{"formula": "manganite (HMnO2)", "case": "at 16 GPa", "xc": "DFT (r2SCAN)", "longest H bond length in the first coordination shell [Å]": 1.047, "ΔV/V0 [%]": -9.948}